DFT results

r2SCAN+U, with Gd³⁺ and U = 5 eV predicts that Gd2RuPt in P4/mmm (U: 5, valence: 3) has an energy position of the topmost occupied 4f state from r²SCAN+U of -7.4 eV and a lowest-lying empty 4f level position calculated with r2SCAN + Hubbard U of 4.3 eV. r2SCAN+U, with Gd³⁺ and U = 5 eV predicts that gadolinium aluminum garnet (Gd3Al5O12) (U: 5, valence: 3) has an energy position of the topmost occupied 4f state from r²SCAN+U of -4.2 eV and a lowest-lying empty 4f level position calculated with r2SCAN + Hubbard U of 7.4 eV.